| crystal | symmetry | system | method | remark | isotropic hyperfine parameter a for ²⁷Al [MHz] | b(²⁷Al) = (A_∥ − A_iso)/2 [MHz] |
|---|---|---|---|---|---|---|
| wurtzite AlN | P63mc | Hf on Al's site next to Zr on Al's site, charge +1, spin 1/2, about C1 symmetry, nucleus: Al with 4 N at 1.87 to 1.91 Å, 3.09 Å from the atom with the most spin | DD-PBE0 on HSE06 geometries | the isotropic part lacks core polarization | -5.94 | 3.37 |
| alpha-Al2O3 | - | Hf_{Al}–Vac_{Al} complex, charge +2, spin 2, about C1 symmetry, nucleus: Al with 6 O at 1.82 to 1.95 Å, 1.95 Å from the atom with the most spin, mean of 2 alike | HSE06 | the ground state is unsure; the isotropic part lacks core polarization | -8.94 | -0.35 |